{"compound": "Cu5Sc5O13", "space_group": "P1", "system": "neutral O vacancy, site 1a at 0.9 0.05 0.8, O-rich", "method": "r²SCAN", "formation energy before relaxation [eV]": 2.01, "total magnetic moment change ΔM [μ_B]": 2}
{"compound": "LaFe₂AsN", "space_group": "Cmcm", "system": "neutral N monovacancy, at the N-rich extreme", "method": "r²SCAN", "formation energy before relaxation [eV]": 3.23, "total magnetic moment change ΔM [μ_B]": 0.0}
{"compound": "NbO", "space_group": "Pm3̄m", "system": "neutral Nb monovacancy, at the Nb-rich extreme", "method": "r²SCAN", "formation energy before relaxation [eV]": 2.16, "total magnetic moment change ΔM [μ_B]": 0.0}
{"compound": "CuMg₃O₄", "space_group": "Cmmm", "system": "neutral Cu monovacancy, at the Cu-rich extreme", "method": "r²SCAN", "formation energy before relaxation [eV]": 2.99, "total magnetic moment change ΔM [μ_B]": 0.8}
{"compound": "Rh₂B", "space_group": "Pnma", "system": "neutral B monovacancy, at the B-rich extreme", "method": "r²SCAN", "formation energy before relaxation [eV]": 1.92, "total magnetic moment change ΔM [μ_B]": 0.0}
{"compound": "BeCdSn₂P₄", "space_group": "I4̄", "system": "neutral P monovacancy, at the P-rich extreme", "method": "r²SCAN", "formation energy before relaxation [eV]": 2.52, "total magnetic moment change ΔM [μ_B]": 1}
{"compound": "Ga₄AlSb₅", "space_group": "R3m", "system": "neutral Ga monovacancy, under Ga-rich growth conditions, 3a site at x = 0, y = 0, z = 0.6", "method": "r²SCAN+rVV10", "formation energy before relaxation [eV]": 2.93}
{"compound": "orthorhombic CaTiO₃", "system": "neutral O monovacancy, Wyckoff position 8d at (0.21, 0.54, 0.71), in the O-rich limit", "method": "r²SCAN", "formation energy before relaxation [eV]": 6.55, "total magnetic moment change ΔM [μ_B]": 0.0}